trigonal MoV2S4Se2 (space group #164) was studied in vdW-DF2, where its DOS within ~0.2 eV of EF equals 0.641 states/eV per atom, its spin polarization near the Fermi level equals 46.81 % and its maximum local spin moment equals 1.114 μ_B.
tetragonal HfMoCu (space group #129) was studied in r²SCAN, where its DOS within ~0.2 eV of EF equals 0.425 states/eV per atom.
Within GGA-PBEsol, delafossite PdCoO2 (+1.2% (0001) biaxial strain) is found to have a DOS within ~0.2 eV of EF of 0.169 states/eV per atom, an average Fermi velocity of 5.111 10⁵ m/s, an energy relative to the unstrained structure of 3.450 meV per atom and a mean in-plane stress (negative in compression) of 4.427 GPa.
monoclinic Al2Ir (space group #12) (constrained to the Al2Cu lattice) was studied in HSE, where its DOS within ~0.2 eV of EF equals 0.293 states/eV per atom.